Calculated properties

At the DFT (PBEsol) level, the (10-10) surface of wurtzite GaN in P63mc (8.3 Å film) shows a surface energy of 1.8 J/m².
According to r2SCAN meta-GGA, the (110) surface of HfTiGe2Si2 in F222 (6.4 Å film) has a surface energy of 1.5 J/m².
According to optB86b-vdW, a B-Ta2O5(001) slab in C2/c, monoclinic (13.4 Å film) (remark: doubtful: it includes the strain energy of another functional's geometry) has a surface energy of 1.9 J/m².
According to DFT (PBE), an alpha-cristobalite GeO2(100) slab (7.5 Å film) has a surface energy of 0.4 J/m².
At the PET-OMat-S (machine-learned potential) level, the (11-20) surface of CrMoCN in P-6m2 (5.5 Å film) shows a surface energy of 2.5 J/m².
At the DFT (PBE) level, the (100) surface of ZrVSi in P4/nmm (9.2 Å film) shows a surface energy of 2.5 J/m².
According to PW91, the (111) surface of vacancy-ordered double perovskite K2PtBr6 in Fm-3m (12.2 Å film) (remark: doubtful: it includes the strain energy of another functional's geometry) has a surface energy of 0.1 J/m².
At the DFT (PBE) level, an InTe(10-10) slab in P63/mmc, hexagonal (7.5 Å film) shows a surface energy of 0.2 J/m².
According to DFT (PBEsol), the (100) surface of Si2CGe in Pmn21 (6.8 Å film) has a surface energy of 1.3 J/m².
According to PET-OMat-S (machine-learned potential), a ZrMoTe8(100) slab in P422, tetragonal (6.6 Å film) has a surface energy of 0.1 J/m².
At the MACE-MPA-0 (machine-learned potential) level, the (11-20) surface of SnPb2SeTe2 in P-3m1 (4.4 Å film) shows a surface energy of 0.1 J/m².
According to DFT (PBE), a GeC5Si2(010) slab in Cm, monoclinic (7.5 Å film) has a surface energy of 2.3 J/m².